First-principles data

We ran r²SCAN+rVV10 on Sr4GeP4 (P-43n) and found that its volumetric mass density is 3.74 g/cc, its energy relative to competing phases is -33 meV/atom and its E_coh per atom is 4.06 eV atom⁻¹. We ran HSE on KLuO2 (R-3m) and found that its high-frequency dielectric constant is 3.24, its frequency of the softest optical mode at the Brillouin-zone center is 101 cm-1 and its highest phonon frequency at Γ with the non-analytical term correction is 527 cm-1. We ran HSE06 with spin-orbit coupling on SnH4 (C2/c) and found that its CBM spin splitting (HSE06) is 0.000 meV, its HSE06+SOC band gap is 5.94 eV, its valence-band-edge spin splitting calculated with HSE06 is 0.000 meV, its linear-in-k spin-splitting parameter of the valence band edge from HSE06 is 0.00 eV Å, its HSE06 k-linear spin-splitting coefficient at the CBM is 0.00 eV Å and its difference between the minimum direct gap and the fundamental gap (HSE06+SOC) is 0.45 eV. When Mg2ZrCu (I4/mmm) is calculated with r²SCAN, the shear modulus G is 40 GPa and the tensile modulus is 101 GPa. We ran linear response in r²SCAN on RuRhGa2 (Fm-3m) (spin-orbit: if heavy) and found that its EPC constant λ is 0.17. When Na2BeSnS4 (I-4) is calculated with HSE, the formation energy is -1.0 eV atom⁻¹. When LaGa2H2 (P-3m1) is calculated with r²SCAN, the shear modulus G is 66 GPa and the tensile modulus is 153 GPa. We ran HSE on trechmannite (AgAsS2) and found that its computed lowest direct bandgap is 2.34 eV. In experiments on AgAsS2 (phase not stated), the smallest direct gap is 2.14 eV (293 K, photoconductivity spectral maximum). We ran r²SCAN on Sc4AsTe3 (Cmmm) and found that its volumetric mass density is 5.44 g/cc, its energy relative to competing phases is 49 meV/atom, its E_coh per atom is 4.62 eV atom⁻¹ and its DOS at the Fermi level is 0.54 per eV per atom. When YBiO3 (R3c) is calculated with Boltzmann equation in r²SCAN, the r2SCAN BTE coherent share of κ_lat at 300 K is 11.00 %, the lattice thermal conductivity anisotropy ratio κ_max/κ_min at 300 K (BTE, r2SCAN) is 1.02, the lowest directional κ_L at 300 K (r2SCAN) is 3.36 W m⁻¹ K⁻¹, the average frequency-normalised phonon linewidth at 300 K (Boltzmann transport, r2SCAN) is 4.10 % and the isotropic average of the lattice thermal conductivity tensor at 300 K (Boltzmann transport, r2SCAN meta-GGA) is 3.39 W m⁻¹ K⁻¹. When Ga4SnSb2Te (I-42m) is calculated with r²SCAN+rVV10, the phononic thermal conductivity κ_ph parallel to the crystallographic a axis at 300 K from the BTE at the r2SCAN level is 14.90 W m⁻¹ K⁻¹, the lattice thermal conductivity along the b axis at 300 K (BTE, r2SCAN) is 14.90 W m⁻¹ K⁻¹, the c-axis phonon thermal conductivity κ_ph at T = 300 K (Boltzmann transport equation, r²SCAN meta-GGA) is 13.33 W m⁻¹ K⁻¹, the r2SCAN BTE mean free path Λ_50 at 50% thermal conductivity accumulation at 300 K is 184.8 nm, the κ_L (avg., isotopically pure, 300 K, r2SCAN-BTE) is 14.64 W m⁻¹ K⁻¹ and the 4-phonon to total scattering rate ratio for heat-carrying modes (phonon BTE, r2SCAN, 300 K) is 12.7 %. When Mg2SnS4 (Pnma) is calculated with HSE, the mean atomic volume is 22 Å3/atom. We ran r²SCAN on Sc2TaC2 (C2/c) and found that its formation energy is -0.7 eV atom⁻¹. When ZrPdGe (Pnma) is calculated with G₀W₀@r²SCAN, the hot-electron lifetime at 2 eV (G0W0) is 8.0 fs, the electron IMFP at 2 eV (G0W0) is 2.0 nm, the electron IMFP at 5 eV (G0W0) is 0.5 nm, the G0W0 hole lifetime at 2 eV is 7.9 fs and the hole λ_inel (2 eV, G₀W₀) is 2.4 nm. We ran ensemble Monte Carlo (on r²SCAN's valleys corrected by HSE06, with an input set by hand) on chalcopyrite BeSnAs2 (I-42d) (bands: hse06, direction: fastest, kelvin: 600, field: 100, length: 50, height: 1.0) (remark: with an input chosen by hand, with couplings borrowed from higher states) and found that its MC-simulated electron mobility μ_n along the applied field at T = 600 K is 170 cm² V⁻¹ s⁻¹. We ran r²SCAN on the Cu3Ga3SnSe8(101) surface (P-4) (remark: may be polar) and found that its γ_surf is 0.5 J/m^2. When CuAu-ordered GaSb0.5As0.5 (gap: HSE06, wavelength: 589, thickness: 500) is calculated with r²SCAN with independent particles and HSE06's gap, the polarization-dependent absorption edge shift is 0.07 eV, the α at λ = 589 nm is 9.58 per μm, the photovoltaic efficiency limit for an absorber thickness of 500 nm is 22.0 % and the IPA optical dielectric constant is 12.51. When the ordered Sr0.75Ca0.25O(101) surface (Imm2) is calculated with r²SCAN, the γ_surf is 0.7 J/m^2. We ran r²SCAN on the ZnCrO4(011) surface (Cmcm) (spin-unpolarized) and found that its ionisation energy is 8.0 eV. When Ag2MgSiTe4 (I-42m) is calculated with DD-r²SCANH with spin-orbit coupling, the computed bandgap is 1.4 eV. We ran GGA-PBEsol on the Ti2Si(111) surface (I4/mcm) and found that its γ_surf is 2.5 J/m^2. When Sc5In (Cmcm) is calculated with GGA-PBEsol, the bulk elastic modulus is 63 GPa. When Ho3Cu6Sn5 (Immm) is calculated with r²SCAN, the resistivity ρ at 300 K is 30 μΩ cm. We ran r²SCAN on Ba2IrO3 (Immm) (remark: without spin-orbit coupling) and found that its computed bandgap is 0.0 eV.